Computed values

We ran optB86b-vdW on VWSe₂Te₂ (space group P3m1) (lattice fixed to that of TaWSe₂Te₂) and found that its calculated band gap is 0.00 eV. We ran rev-vdW-DF2 on HfSn₂O₆ (space group P3̄1m) (uniaxial strain ε = +2.4% along [0001]) and found that its lowest optical phonon at the zone centre (negative if imaginary) is 98.39 cm⁻¹. When MgZrTeO₆ (space group P312) ((112̄0)-plane biaxial strain: +2%) is calculated with PET-MAD-S 1.6+D3(BJ) (machine-learned potential), the volume is 12.2 Å³/atom. We ran r2SCAN meta-GGA on K₂H₆GeO₆ (space group R3̄) and found that its lowest optical phonon at the zone centre (negative if imaginary) is 111.2 cm⁻¹, its mean electronic relative permittivity is 2.570, its long-wavelength refractive index (mean over directions) is 1.603 and its birefringence (extraordinary less ordinary index) is 0.028. We ran PET-MAD-S 1.6 (machine-learned potential) on Al6N2P3As (space group P3m1) and found that its formation energy is -0.68 eV/atom. We ran r²SCAN+rVV10 on SiWO5 (space group Amm2) and found that its density of states within about 0.2 eV of the Fermi level is 0.148 states/eV per atom. When LiC₂N₂Br (space group C2/m) is calculated with RPA@r²SCAN (remark: doubtful: it includes the strain energy of another functional's geometry), the formation energy is 0.10 eV/atom. When TiWSSe₃ (space group P3m1) is calculated with r²SCAN+rVV10, the formation energy is -0.96 eV/atom.